DFT (r2SCAN) run on Pd1 Rh3 Sb4 Sr2 (P4̄m2) finished: Sr 4d projected DOS at the Fermi level (states/eV per Sr atom) = 0.37, Rh 4d projected DOS at the Fermi level (states/eV per Rh atom) = 0.62, Pd 4d projected DOS at the Fermi level (states/eV per Pd atom) = 0.32, Sb 5s projected DOS at the Fermi level (states/eV per Sb atom) = 0.045, Sb 5p projected DOS at the Fermi level (states/eV per Sb atom) = 0.41
DFT (r2SCAN) run on Co2 Ge1 Zn2 (P4/mbm) finished: net magnetization = 0.00 μB per atom
DFT (r2SCAN) run on Cl1 Gd1 Mo1 O4 (C2/m) finished: 5d-projected electron count per Gd site in the occupied bands = 1.1, band center ε_5d − E_VBM of occupied Gd states = -3.03 eV, 4f-projected electron count per Gd site in the occupied bands = 7.1, band center ε_4f − E_VBM of occupied Gd states = -2.95 eV, 4d-projected electron count per Mo site in the occupied bands = 3.4, band center ε_4d − E_VBM of occupied Mo states = -4.51 eV
DFT (r2SCAN) run on NiIr4CuGa2 (P4/mmm) finished: formation enthalpy = -0.20 eV atom⁻¹
r2SCAN+rVV10 shifted to the HSE06 gap run on Br3 Fr2 K1 (P3̄m1) finished: zero-frequency electronic refractive index = 1.65, high-frequency dielectric constant = 2.73, real refractive index (589 nm) = 1.68, long-wavelength Δn = 0.007, birefringence Δn at 589 nm = 0.008, Abbe number Vd = 37
DFT (r2SCAN) run on Ru5 Si2 Ta1 Zr2 (P4/mbm), 99Ru Mössbauer resonance finished: average isomer shift relative to Ru metal = -0.22 mm/s
r2SCAN+U+rVV10 shifted to the HSE06 gap run on I5 K2 V1 (C2) finished: calculated absorption edge offset above Eg = 0.07 eV, direct optical absorption onset E_onset at 10 μm⁻¹ = 2.69 eV, α at 589 nm (direct transitions only) = 0.00 per μm, theoretical maximum power conversion efficiency of a 0.5 μm thick solar cell from direct absorption = 15.0 %
DFT (r2SCAN) run on Rh6 Sc5 Ti1 (Cmmm) finished: wavelength of the reflectance dip = 430 nm, reflectance R(λ_dip) = 34 %